Simulation summary

At the r2SCAN level, GaAl3BN5 (Cm) shows a calculated band gap of 3.61 eV.